Au5Ge2Sb2 (space group C2/m, monoclinic) was studied in r²SCAN, where its reflectance (450 nm) equals 61 %, its reflectance (550 nm) equals 65 %, its reflectance (633 nm) equals 68 % and its reflectance (650 nm) equals 69 %.

Rb5Pa3Te8 (space group R-3m, rhombohedral) was studied in r2SCAN+rVV10, where its net magnetic moment equals 0.0 μB/atom.

Within r²SCAN, HfNbGa6 (space group P4/mmm, tetragonal) is found to have a quadrupole coupling size (Nb) of 50.4 MHz and a highest NQR line (Nb) of 8.40 MHz.

Within r2SCAN with spin–orbit coupling, C12H11NO3 (space group P-1, triclinic) is found to have a r2SCAN gap with the coupling of 2.90 eV.

Within r2SCAN+rVV10 shifted to the HSE06 gap, Tl2B2Se7 (space group C2/c, monoclinic) is found to have a refractive index at long wavelengths of 2.70, an electronic permittivity of 7.29, a refractive index at 589 nm of 3.06, a birefringence at long wavelengths of 0.354, a birefringence at 589 nm of 0.481 and an onset of direct absorption at 1 per μm of 2.20 eV.

Within r²SCAN, tetragonal NaGdW2O8 (space group I-4, tetragonal) is found to have a magnetisation of 0.53 T.

C12H13NO2 (space group P21, monoclinic) was studied in r2SCAN+rVV10, where its distance to the next valence band equals 0.02 eV.

TmNi2Si2 (space group I4/mmm) was studied in r²SCAN, where its wavelength (dip in reflectance) equals 480 nm and its reflectance (dip in reflectance) equals 36 %.

Within r²SCAN, SrCuSi (space group P63/mmc, hexagonal) is found to have an elastic constant (C11) of 109 GPa, an elastic constant (C12) of 67.9 GPa, an elastic constant (C13) of 29.9 GPa, an elastic constant (C33) of 102 GPa and an elastic constant (C44) of 34.4 GPa.

Within r2SCAN+U shifted to the HSE06 gap, ZnVP2O7 (space group P-1, triclinic) is found to have a refractive index at 589 nm (at 34° from c) of 1.71, a refractive index at 589 nm (at 51° from a) of 1.73 and a refractive index at 589 nm (at 28° from b) of 1.75.

Within r²SCAN, AcZn2VN4 (space group I-42m, tetragonal) is found to have a mean electron effective mass of 1.10 m_e.

Within r²SCAN, CaZrAl4 (space group F-43m, cubic) is found to have a formation energy of -0.4 eV/atom.